We ran r²SCAN ΔSCF on r²SCAN+rVV10 geometries on a B atom (bonded to 4 H and B) of intact adsorbed B2H6 on O(2×2)/Ru(0001) surface with hcp-site O at 1/4 ML coverage (adsorbate coverage of 0.99 per nm²) (remark: its lab check passed, but had no case like this; at best metastable, as a reacted form is lower) and found that its B 1s core-level binding energy relative to E_F (calibrated against one experimental peak) is 189.23 eV.

We ran PBEsol ΔSCF on r²SCAN+rVV10 geometries on a B atom (in BClHO; bonded to O and Cl, and to O of the surface) of the adsorbed product of the step O-BCl2* + H2O → O-BCl(OH)* + HCl (earlier: BCl3 binds at O-H and loses Cl as HCl) on (101)-oriented α-cristobalite SiO2 with a single-silanol surface concentration of 4.9 × 10¹⁴ cm⁻² (adsorbate coverage of 0.61 per nm²) (remark: its lab check passed, but had no case like this; the product may have lower forms) and found that its E_B(B 1s) (adsorbate-free surface E_vac = 0, calibrated to one experimental line) is 198.97 eV.